Task: estimate the HSEsol result for Pt2Si3 (#194).
Answer: density of electronic states g(E) within roughly 0.2 eV on either side of the Fermi level 0.211 states/eV per atom

Q: What does WC give for MgAgAl4 (C2/m)?
A: The density of electronic states g(E) within roughly 0.2 eV on either side of the Fermi level is 0.370 states/eV per atom.